DFT results

1. otherwise adsorbate-free Si(001)(2×1) whose topmost atomic layer is Ge, reaction SiHCl* → SiCl* + H* (decomposition of an adsorbed fragment; the group's H moves to a surface Ge atom that is two bonds from its site) bridging the two atoms of one dimer (Ge and Ge), computational cell spanning 2.36 nm^2: r²SCAN+rVV10 (remark: this method missed its lab check on barriers) activation barrier 1.15 eV, reverse barrier 0.86 eV
2. Ge(110) with one H bonded to every outermost Ge atom, etch step (*Ge)(*GeH)2GeF + F(g) → (*GeH)2GeF2 + *Ge• (F• breaking the Ge-Ge back bond), in-plane supercell area: 1.36 nm2: r²SCAN+rVV10 (remark: this method missed its lab check on barriers; no saddle was found; semilocal DFT tends to lower or remove radicals' barriers) activation barrier (from the start of the path) 0.00 eV
3. α-cristobalite SiO₂(101) with a single-silanol density of 4.9 nm⁻², reaction O-SiH3* + AcOH → O-SiH2(OAc)* + H2 (co-reactant's ligand exchange; following O-H* + SiH3(NiPr2) → O-SiH3* + HNiPr2; the grafted Si is bonded to one O of the surface), computational cell spanning 1.63 nm^2: RPBE//r²SCAN+rVV10 (remark: r2SCAN+rVV10 missed its lab check on barriers) activation barrier (from the adsorbed state) 1.36 eV, transition-state energy (relative to the separated reactants) 1.10 eV, reverse barrier (from the adsorbed products) 1.67 eV
4. β-Si₃N₄(0001) surface with 6.0 NH₂/nm² and 6.0 NH/nm², reaction N-H* + AlMe2Cl → N-AlMe2* + HCl (first ligand exchange), computational cell spanning 1.50 nm^2: r²SCAN+rVV10 (remark: this method missed its lab check on barriers; the saddle may be that of another motion) activation barrier (from the adsorbed state) 1.81 eV, transition-state energy (relative to the separated reactants) 0.00 eV, reverse barrier (from an intermediate) 0.28 eV, overall barrier (largest rise from any state to a later one, desorption included) 2.04 eV
5. α-Al₂O₃(0001) hydroxylated to 5.1 terminal OH/nm² and 5.1 bridging OH/nm², reaction O-H* + InMe3 → O-InMe2* + CH4 (first ligand exchange), computational cell spanning 1.37 nm^2: rev-vdW-DF2//r²SCAN+rVV10 (remark: r2SCAN+rVV10 missed its lab check on barriers) activation barrier (from the adsorbed state) 0.46 eV, transition-state energy (relative to the separated reactants) -0.24 eV, reverse barrier (from the adsorbed products) 1.65 eV
6. Si(100)-(2×1) surface with every surface dimer terminated by one Br per atom, etch step (*Si)2SiBr2 + HBr(g) → (*Si)SiBr3 + *SiH (HBr breaking the Si-Si back bond; once the site has reacted with 1 Br2), in-plane supercell area: 1.18 nm2: HSE06-D3(BJ)//r²SCAN+rVV10 (remark: r2SCAN+rVV10 missed its lab check on barriers; a higher saddle may lie on the way; a lower path may exist; includes the strain of a crowded layer; one ligand starts as a bridge to another atom; other bonds change too; the saddle covers only a later part of the step) activation barrier (from the adsorbed state) 2.38 eV, transition-state energy (relative to the separated reactants) 2.14 eV, overall barrier (largest rise from any state to a later one) 2.38 eV